First-principles data

Within DFT (r2SCAN), cleavage through a sheet of Zr on Mo sites in the (100) plane of Mo (molybdenum) (Im$\bar{3}$m) (2.52 Zr per nm² or 1 per 4 primitive cells of the plane, neutral cell, cut between atomic planes 1.58 Å apart) (remark: not checked against measurements; r2SCAN probably overstates the clean faces' magnetism) is found to have a change in the rigid work of separation per Zr atom (from the pure crystal's) of -1.19 eV, a peak traction (in rigid separation) of 39.8 GPa and a relative change in the peak traction (from the pure crystal's) of -7.3 %.
Within RPBE on rescaled r2SCAN geometries, cleavage through a sheet of Zr on Cu sites in the (100) plane of Cu (Fm-3m) (3.92 Zr per nm² or 1 per 4 primitive cells of the plane, neutral cell, cut between atomic planes 1.79 Å apart) (remark: not checked against measurements) is found to have a change in the rigid work of separation per Zr atom (from the pure crystal's) of 0.26 eV, a peak traction (in rigid separation, estimated at r2SCAN's peak opening) of 18.2 GPa and a relative change in the peak traction (from the pure crystal's, estimated at r2SCAN's peak opening) of -0.5 %.